First-principles data

| compound | symmetry | case | method | remark | result |
|---|---|---|---|---|---|
| Ti₇Cr₆ | R3̄m | - | SCAN+rVV10 | doubtful: it includes the strain energy of another functional's geometry | formation energy 0.1 eV atom⁻¹ |
| MoSe₂ | P2₁/m | - | DFT (LDA) | doubtful: the average over energy may be far from the value at the Fermi level itself, and can even change the other way | density of states within about 0.2 eV of the Fermi energy 0.247 states/eV per atom |
| K₂Na₂PoTe | P4/nmm | - | PET-MAD-S 1.6+D3(BJ) (machine-learned potential) | - | elastic stiffness constant C44 9.11 GPa; ν_VRH 0.267; longitudinal acoustic velocity (polycrystalline average) 2.963 km/s; polycrystalline transverse sound velocity 1.670 km/s; Debye temperature (elastic) 170.0 K |
| C₅H₅BrNO₄Re | P1̄ | external pressure of 3 GPa | PET-OMat-S+D3(BJ) (machine-learned potential) | - | lowest optical-branch frequency at the BZ center (negative for an imaginary mode) 35.12 cm⁻¹ |